Calculated properties

- hexagonal MoP: r²SCAN with spin–orbit coupling (remark: not checked against measurements) ħ²ω_p² (Drude, E ∥ a) 26.9 eV², ħ²ω_p² (Drude, E ∥ c) 37.0 eV²
- oxygen vacancy (V_O) close to the interface between amorphous Al2O3 and amorphous SiO2, 2.1 Å into the amorphous Al2O3 from interface 1, total charge +1, reaction: H in the O vacancy → the vacancy + H on a nearby anion: r²SCAN + transition-state theory with a kT/h prefactor (remark: one path at one site in one model; not checked against measurements) decadic logarithm of the forward rate constant in 1/s, corrected for zero-point energy, at 125 °C -24.2, decadic logarithm of the forward rate constant in 1/s, corrected for zero-point energy, at 400 °C -8.8
- the gas-phase dissociation TeO2(OH)⁺ (rearranged) → TeO(OH) + O⁺: ωB97M-V//ωB97X-D3(BJ) (remark: not checked against measurements) dissociation energy at 0 K 7.00 eV
- W(CO)5(OH2) → W(CO)5 + H2O (gas phase): ωB97M-V//ωB97X-D3(BJ) (remark: not checked against measurements) BDE(0 K) 0.90 eV
- Ti monovacancy in a-TiN, averaged over sites: RPBE on r²SCAN geometries (remark: not checked against measurements; a learned potential made the glass; sites were chosen for an easy hop of the host's atom) energy to form the vacancy, with the removed Ti atom placed in bulk Ti 2.15 eV
- antiparallel PtSe2/ZrS2 heterobilayer with AbC BaC stacking (PtSe2 on top), registry given bottom first, anions in caps, strained to a shared lattice constant a: optB86b-vdW (remark: not checked against measurements; sensitive to the choice of valence shells) stacking energy with respect to AbC AcB 16.02 meV per unit cell, d_int (distance between the layers' facing atomic planes) 3.035 Å
- bare ruthenium(0001), reaction [C6H5N]H* + SiH(NMe2)3 → [C6H5N]SiH(NMe2)2* + HNMe2 (SiH(NMe2)3 = tris(dimethylamino)silane) at a full inhibitor layer of aniline (bound by aniline → C6H6N* + ½ H2; 1.9 per nm²), supercell area of 1.57 nm²: optB88-vdW//r²SCAN+rVV10 (remark: not checked against measurements; other bonds change too) reaction energy from the separated reactants to the adsorbed products -1.94 eV, ΔEr for non-interacting reactants going to non-interacting products -1.43 eV
- Cp adsorbed on Al/Ni-terminated NiAl(110) precovered with 12.8 Al per nm², A = 0.94 nm²: r²SCAN+rVV10//rev-vdW-DF2 (remark: the same calculation in rev-vdW-DF2 missed its lab check on clean surfaces) formation energy referenced to gas-phase CH4 and H2 5.93 eV, shift in adsorption energy vs. the clean surface (positive if weaker) 0.03 eV
- wurtzite GaN co-doped with Zn (6.25% of cation sites) and Mo (2.08% of cation sites), 0 GPa, Ga44Zn3MoN48 quasirandom supercell, single configuration: hybrid DFT (HSE06) (remark: not checked against measurements) vL along c at constant D 7.85 km/s
- amorphous In-Zn mixed oxide with a molar In-to-Zn ratio of 1:2, O atom (bonded to 1 In and 3 Zn at 1.91 to 2.12 Å), no defects, quench #1: LAK on r²SCAN geometries (remark: such values missed their lab check; a learned potential made the glass) oxygen-17 quadrupolar coupling C_Q 2.73 MHz
- P42/nmc polymorph of HfO2 with an overall cation-site Al occupancy of 6.25%, a compensating O-site vacancy fraction of 1.56% and the dopants ordered to fill contiguous cation planes one at a time, perpendicular to the polar polymorph's c axis, fully relaxed Hf30Al2O63 supercell: DFT-PBEsol (remark: the same calculation in r2SCAN+rVV10 missed its lab check; the tetragonal cell is distorted, and is tetragonal only on average) mean static k value at fixed strain 28.2, lowest eigenvalue of the clamped static dielectric tensor 20.3, second-largest principal static permittivity at constant strain 31.7, largest eigenvalue of the static dielectric tensor at fixed strain 32.6
- H3PO4-mediated Si–N bond cleavage in the Si(NH2)3-NH2 cluster model of SiN_x in water, with 3 extra explicit water molecules and 1 M etchant, via an associative route other than the lowest route identified: ωB97M-V/SMD//B3LYP-D4 (remark: this method missed its lab check; ωB97M-V's Si-N barriers are far below those from measured etch rates) activation free energy at 25 °C (largest rise from the reactants or any earlier minimum) 43.2 kJ/mol
- Ru(EtCp)2 adsorbed on hydroxylated wurtzite ZnO(10-10), with 3.0 terminal OH, 3.0 bridging OH and 3.0 H2O per nm², adsorbed without dissociation, 0.75/nm²: r²SCAN+rVV10 (remark: not checked against measurements) Ead (negative values indicate attraction to the surface) -0.97 eV
- CHCC adsorbed on tetragonal MoSi2(110) with mixed Mo/Si termination: rev-vdW-DF2 minimum adsorbate–surface C–Si distance 1.88 Å, minimum adsorbate–surface C–Mo distance 2.31 Å, maximum C–C bond distance in the adsorbate 1.39 Å, d_C–H of the adsorbed species 1.08 Å
- *CH3OH → *CH3O + *H over Rh(111): harmonic transition-state theory on rev-vdW-DF2 (remark: this method missed its lab check on barriers) decadic logarithm of the forward rate coefficient in s⁻¹ at 200 °C 6.1, decadic logarithm of the forward rate coefficient in s⁻¹ at 300 °C 7.2, decadic logarithm of the forward rate coefficient in s⁻¹ at 400 °C 8.0, log10 of the reverse rate constant in s⁻¹ at 300 °C, per site at unit coverages 5.2, log10 of the reactive sticking probability at 300 °C -3.5
- *SiCl2(CH3)2 → *SiCl(CH3)2 + *Cl over W(110): RPBE//rev-vdW-DF2 (remark: the reactant is unbound in this method, so this means little) ETS − EIS, with the adsorbed reactant as initial state 0.64 eV